Simulation summary

Within PBEsol, cubic perovskite strontium metasilicate (-0.8% strain applied along the [110] axis) (remark: without LO-TO splitting) is found to have a highest zone-center phonon frequency of 641 cm-1.
Within LDA, Cd2HgZnTe3S in #25 is found to have a calculated band gap of 0.00 eV.
LiInSi2O6 in #21 was studied in PBEsol, where its static dielectric constant equals 5.6.
Ag2Ga2SeSTe2 in #5 (under biaxial strain of -0.5% in the (001) plane) was studied in r2SCAN, where its volume equals 26.5 Å³/atom.
Ga7AlN4P4 in #156 was studied in HSE06, where its calculated band gap equals 0.00 eV.
MgLaCuP2 in #156 (under biaxial strain of -1.6% in the (11-20) plane) was studied in PBEsol+D3(BJ), where its volume equals 19.0 Å³/atom.
NaVI3 in #194 was studied in B3LYP (remark: not the ground state), where its largest spin moment on one atom equals 2.821 μB.
Within DD-r2SCANH, geikielite (magnesium metatitanate) is found to have a calculated smallest direct gap of 5.992 eV. Measurements on it find a band gap of 3.7 eV (geikielite).
Within HSE06, Ba2IrO4 in #139 (-1.5% strain applied along the [110] axis) is found to have a volume of 15.0 Å³/atom.
VTa2NbC4 in #123 was studied in SevenNet-l3i5 (machine-learned potential), where its shear modulus (Hill average) equals 157.0 GPa, its Young's modulus (Hill average) equals 407.7 GPa, its elastic constant C11 equals 550.2 GPa, its elastic constant C12 equals 299.5 GPa, its elastic constant C13 equals 162.3 GPa and its elastic constant C33 equals 684.3 GPa.
Within PBEsol, RhGa3 in #221 (remark: without LO-TO splitting) is found to have a highest zone-center phonon frequency of 193 cm-1.
Within HSE06, KBiF6 in P312 is found to have a calculated band gap of 5.84 eV.